When D022 VPt3 is calculated with PBEsol, the average DOS within approximately ±0.4 eV of the Fermi level is 0.952 states/eV per atom, the spin polarisation near the Fermi level is 17.33 % and the maximum site-projected spin moment is 0.511 Bohr magnetons. Experimentally, VPt3 (phase not stated) has an ordered moment of 1 μB (for V, 1.7 K, atomically ordered).

When tetragonal Ta4W5 [I4/mmm] is calculated with optB88-vdW, the average DOS within approximately ±0.4 eV of the Fermi level is 0.661 states/eV per atom.

When Pb_{Ti} (14-fold site) in cubic Ti2Ni [Fd-3m] (1/16 substitution) is calculated with PBEsol, the average DOS within approximately ±0.4 eV of the Fermi level is 1.367 states/eV per atom.

When Cd substituting for Nb in NbAu2 [P6/mmm] (1 in 9) is calculated with OFR2, the average DOS within approximately ±0.4 eV of the Fermi level is 0.422 states/eV per atom.

We ran HSE06 on hexagonal Mg14ZnGa [P-6m2] and found that its average DOS within approximately ±0.4 eV of the Fermi level is 0.319 states/eV per atom.

When Pb_{Sc} in NiAs-type ScTe [P63/mmc] (1/24 substitution) is calculated with r2SCAN+rVV10, the average DOS within approximately ±0.4 eV of the Fermi level is 0.741 states/eV per atom.

When CaF2-type PtAl2 is calculated with WC, the average DOS within approximately ±0.4 eV of the Fermi level is 0.390 states/eV per atom.

When Hf_{Zr} in tetragonal Zr2Ir2NiCuAl2 [P-4m2] (25% Hf doping) is calculated with HSE06, the average DOS within approximately ±0.4 eV of the Fermi level is 0.500 states/eV per atom.

We ran HSE12s on Mg_{In} in tetragonal SrScPt2In [I-4m2] (1/5 substitution) and found that its average DOS within approximately ±0.4 eV of the Fermi level is 0.495 states/eV per atom.

We ran PBEsol on P_{S} in NiAs-type TiS (1/18 substitution) and found that its average DOS within approximately ±0.4 eV of the Fermi level is 0.563 states/eV per atom.

We ran LDA on Sb_{Nb} (site 3 of 4) in tetragonal Ta3Nb4CN6 [I4mm] (12.5% Sb doping) and found that its average DOS within approximately ±0.4 eV of the Fermi level is 0.427 states/eV per atom.

When Pd_{Cu} (next to 6 Al and 6 Cu) in rhombohedral Ag2Cu2Al3 [R3m] (1/8 substitution) is calculated with r2SCAN+rVV10, the average DOS within approximately ±0.4 eV of the Fermi level is 0.270 states/eV per atom.

When neutral C_{i} in tetragonal Ag12Zn3Al [P4/mmm] (periodic cell with 32 atoms) is calculated with r2SCAN-L, the average DOS within approximately ±0.4 eV of the Fermi level is 0.275 states/eV per atom.

When orthorhombic Sc3InO2 [Pmmn] is calculated with PBEsol, the average DOS within approximately ±0.4 eV of the Fermi level is 0.393 states/eV per atom.

When Zn_{Al} in cubic HfFePtAl [F-43m] (1/8 substitution) is calculated with PBEsol, the average DOS within approximately ±0.4 eV of the Fermi level is 0.511 states/eV per atom, the spin polarisation near the Fermi level is 41.28 %, the net magnetic moment of the simulation cell (spin only) is 7.012 Bohr magnetons and the maximum site-projected spin moment is 1.001 Bohr magnetons.

When Cr_{V} in cubic Cs2KVCl6 [Fm-3m] (1/4 substitution) is calculated with PBEsol (remark: doubtful: the average over energy may be far from the value at the Fermi level itself, and can even change the other way), the average DOS within approximately ±0.4 eV of the Fermi level is 0.312 states/eV per atom.